dysprosium oxide (Ia-3, No. 206), Au in an interstitial position, best-case growth conditions for incorporation, μ_Au = 0 eV with the elemental standard state as zero; r2SCAN with HSE06 band edges (remark: a lower state may be missing; the guest's 4f shell is frozen; not checked against measurements); energy of formation for net charge +2 with the electron chemical potential at the VBM 0.22 eV; energy of formation for net charge +1 with the electron chemical potential at the VBM 1.40 eV; energy of formation for net charge 0 with the electron chemical potential at the VBM 5.45 eV; energy of formation for net charge -1 with the electron chemical potential at the VBM 7.89 eV; defect formation energy at mid-gap 4.12 eV
wurtzite beryllium oxide (P63mc, No. 186), Nb replacing Be; DD-RSH-CAM (remark: a charge may not be stable); q_min (lowest stable charge state) -5 e